Calculated properties

cubic perovskite KVF3 by PBE+U (remark: not the ground state) => largest spin moment on one atom 2.603 μB
cubic VFeSb, keeping the NbFeSb lattice by TPSS => largest spin moment on one atom 0.003 μB
LuNiSb [F-43m], on the lattice of ScNiSb by PBEsol => largest spin moment on one atom 0.000 μB
TiNiGe [F-43m, No. 216], keeping the TiPtGe lattice by LDA => largest spin moment on one atom 0.000 μB
TiCl2 [Fm-3m, No. 225] by PBE => largest spin moment on one atom 1.684 μB
VAlN2 [P-4m2] by PBEsol (remark: doubtful) => largest spin moment on one atom 1.054 μB
NiCu3 [Pm-3m, No. 221], keeping the PtCu3 lattice by PBEsol => largest spin moment on one atom 0.000 μB
TiBr2 [Fm-3m, No. 225] by PBEsol => largest spin moment on one atom 1.621 μB
CsVBr3 [P6_3/mmc, No. 194] by LDA => largest spin moment on one atom 2.438 μB; vs expt.: ordered moment 1.8 μB (CsNiCl3 type, for V, extrapolated to 0 K, neutron diffraction)
HfNi2 [Fd-3m, No. 227], keeping the HfW2 lattice by PBE => largest spin moment on one atom 0.000 μB
HfNiGe [F-43m, No. 216], keeping the TiNiGe lattice by PBE => largest spin moment on one atom 0.000 μB
half-Heusler ZrCoSb, keeping the ZrCoBi lattice by PBEsol => largest spin moment on one atom 0.000 μB
HfVN2 [R3m, No. 160] by HSE06 (remark: doubtful: differences from other cells or methods may come from unequal k-meshes, smearings or other settings) => largest spin moment on one atom 1.311 μB
A15 V3Co, keeping the V3Ir lattice by LDA (VWN) => largest spin moment on one atom 0.000 μB
NiAg3 [P-6m2, No. 187] by r2SCAN (remark: doubtful) => largest spin moment on one atom 0.493 μB
Ti2Mg [P6_3/mmc, No. 194], keeping the Ti2Ga lattice by PBEsol (remark: doubtful) => largest spin moment on one atom 0.111 μB